First-principles data

Si dangling bond (Ge, O, Si back bonds) near the interface in HfO₂/SiO₂/Si₀.₇₅Ge₀.₂₅(001) strained to match Si (0.6 Å into the Si0.75Ge0.25 from interface 1, the upper (001) face of Si0.75Ge0.25 against SiO2, total charge +1, reaction: Si-H + H in a bond of the channel → bare Si + H2) was studied in DFT (r2SCAN) (remark: one path at one site in one model; the same calculation in HSE06 missed its lab check), where its initial-state energy relative to an isolated neutral dangling bond, gas-phase H₂ and a hole at the valence-band maximum of Si₀.₇₅Ge₀.₂₅ equals -0.03 eV, its transition-state energy relative to an isolated neutral dangling bond, gas-phase H₂ and a hole at the valence-band maximum of Si₀.₇₅Ge₀.₂₅ equals 0.80 eV and its FS energy vs. bare neutral DB, H₂(g) and a hole at the Si₀.₇₅Ge₀.₂₅ VB edge equals 0.04 eV. A Si dangling bond (backed by three Si, a centre of the Pb family) near the interface of SiO₂ on Si₀.₇₅Ge₀.₂₅(110) with the in-plane lattice parameter of the Si₀.₇₅Ge₀.₂₅ fixed to that of Si (0.9 Å into the Si0.75Ge0.25 from interface 1, total charge +1, reaction: Si-H + H on an anion → bare Si + H2) was studied in HISS (remark: one path at one site in one model; the same calculation in HSE06 missed its lab check), where its initial-state energy relative to an isolated neutral dangling bond, gas-phase H₂ and a hole at the valence-band maximum of Si₀.₇₅Ge₀.₂₅ equals -0.43 eV, its transition-state energy relative to an isolated neutral dangling bond, gas-phase H₂ and a hole at the valence-band maximum of Si₀.₇₅Ge₀.₂₅ equals 0.50 eV and its FS energy vs. bare neutral DB, H₂(g) and a hole at the Si₀.₇₅Ge₀.₂₅ VB edge equals 0.06 eV.